DFT results

Crystal & Symmetry & Functional & Result \\
\hline
LiNbO3-type ZnSnO3 & R3c & r2SCAN shifted to the HSE06 gap & refractive index perpendicular to the c axis at 589 nm 2.03; real part of the refractive index for E ∥ c at 589 nm 2.00 \\
Mg2NiF6 & P42/mnm & r2SCAN+U shifted to the HSE06 gap & refractive index perpendicular to the c axis at 589 nm 1.44; real part of the refractive index for E ∥ c at 589 nm 1.46 \\
Fe5O3F7 & C2 & r2SCAN+U shifted to the HSE06 gap & refractive index for 589 nm light polarised parallel to the b-axis 1.87; n at 589 nm along the indicatrix axis 43° from the crystallographic c axis 1.99; 589 nm refractive index along an indicatrix axis inclined at 43° to a 2.12 \\
Tl2P2S6 & Immm & r2SCAN shifted to the HSE06 gap & index of refraction for a-polarized light (589 nm) 2.56; refractive index for 589 nm light polarised parallel to the b-axis 2.35; real part of the refractive index for E ∥ c at 589 nm 2.57 \\
C8H7BrN4 & Pca2_1 & r2SCAN+rVV10 shifted to the HSE06 gap & index of refraction for a-polarized light (589 nm) 1.90; refractive index for 589 nm light polarised parallel to the b-axis 1.60; real part of the refractive index for E ∥ c at 589 nm 2.11 \\
SnNiOS & P-1 & r2SCAN shifted to the HSE06 gap & 589 nm refractive index along an indicatrix axis inclined at 30° to a 3.74; refractive index n at 30° from [010] (λ = 589 nm) 3.99; n at 589 nm along the indicatrix axis 26° from the crystallographic c axis 4.76 \\
FeAs2O & Pmc2_1 & r2SCAN+rVV10 shifted to the HSE06 gap & index of refraction for a-polarized light (589 nm) 3.89; refractive index for 589 nm light polarised parallel to the b-axis 3.21; real part of the refractive index for E ∥ c at 589 nm 3.39 \\
K2SiO2S & P-1 & r2SCAN shifted to the HSE06 gap & 589 nm refractive index along an indicatrix axis inclined at 32° to a 1.67; n at 589 nm along the indicatrix axis 8° from the crystallographic c axis 1.68; refractive index n at 47° from [010] (λ = 589 nm) 1.78 \\
C13H12O3 & P2_1 & r2SCAN+rVV10 shifted to the HSE06 gap & n at 589 nm along the indicatrix axis 16° from the crystallographic c axis 1.64; refractive index for 589 nm light polarised parallel to the b-axis 1.79; 589 nm refractive index along an indicatrix axis inclined at 37° to a 1.99 \\
In5AgSe8 & C2 & r2SCAN+rVV10 shifted to the HSE06 gap & n at 589 nm along the indicatrix axis 17° from the crystallographic c axis 2.91; 589 nm refractive index along an indicatrix axis inclined at 17° to a 2.92; refractive index for 589 nm light polarised parallel to the b-axis 2.94 \\
Ca3In2As4 & Pnnm & r2SCAN+rVV10 shifted to the HSE06 gap & index of refraction for a-polarized light (589 nm) 3.55; refractive index for 589 nm light polarised parallel to the b-axis 3.86; real part of the refractive index for E ∥ c at 589 nm 3.71 \\
MgPbBr4 & P2/m & r2SCAN+rVV10 shifted to the HSE06 gap & 589 nm refractive index along an indicatrix axis inclined at 13° to a 2.05; refractive index for 589 nm light polarised parallel to the b-axis 2.11; n at 589 nm along the indicatrix axis 11° from the crystallographic c axis 2.20 \\